Compound; System; Theory; Remark; Harmonic frequency [cm⁻¹]; Harmonic vibrational frequency upon H-to-D isotopic substitution [cm⁻¹]
a-SiO₂ (4.1 OH/nm²); band of the symmetric Si-Cl stretch of Cl bonded to Si (one mode per cell) at the reacting site before the step O-SiHCl2* + H2O → O-SiHCl(OH)* + HCl (earlier: SiHCl3 binds at O-H and loses Cl as HCl), 1.5 nm² supercell; r2SCAN+rVV10; "such values missed their lab check in r2SCAN+rVV10; one small patch, and a learned potential made the glass; less sure, as it couples to atoms that were held"; 503; 495